Simulation summary

Compound; Space group; Theory; Result
C20H15BrN2OS; P-1; r2SCAN+rVV10; hole mass (at 12° from [1−10]) 20 m_e
monoclinic Pt5Ge2; C2/c, monoclinic; r2SCAN; resistivity times mean free path along worst axis 25.4 ×10⁻¹⁶ Ω m²